pseudomorphic W on Zn(0001), 2 monolayers by r²SCAN+rVV10 -> WF 5.73 eV, nearest-neighbor distance from the first layer to substrate Zn 2.79 Å, Bader partial charge per atom in the first layer 0.08 e, magnitude of the topmost atomic layer's Hirshfeld magnetic moment per atom (spin only) 0.00 μB, d-band center of the topmost atomic layer (EF = 0) 0.05 eV
La-doped wurtzite GaN with La on 8.33% of cation sites, (0001) thin film, 0% epitaxial strain, one Ga44La4N48 SQS supercell, lowest unconstrained path found for ferroelectric switching of 48 f.u. by DFT-PBEsol (remark: not checked against measurements) -> polarization switching barrier 82.8 meV per formula unit
Si44O66 model of amorphous SiOₓ with x = 1.5, reaction Si-Si + H2O → Si-OH + H-Si of one molecule with one Si-Si bond, at one representative 2.33 Å bond, attacked Si coordinated to 3 O and 1 Si, leaving Si coordinated to 1 O and 3 Si at 104°, 108° and 114° to that bond by PBE0-D3(BJ) on r²SCAN+rVV10 geometries (remark: not checked against measurements; the glass is a bond-switching model) -> pre-reactive complex energy relative to the separated reactants (free molecule and empty glass) -0.35 eV
aluminum nitride (AlN), lithium-hydrogen pair (Li_Al–H_i), charge 0, Cs but nearly C3v symmetry, local vibrational mode: the only one, mainly a stretch of N-H by DFT-r2SCAN (remark: the neighbours' giving way would lower it by roughly 1%) -> single-mode anharmonic fundamental ν01 3416 cm^-1, anharmonic v = 0 → 2 transition wavenumber 6722 cm^-1, anharmonic fundamental wavenumber with deuterium substituted for hydrogen 2509 cm^-1, hydrogen-to-deuterium ratio of anharmonic vibrational wavenumbers 1.362, relative anharmonic shift from the harmonic wavenumber -3.3 %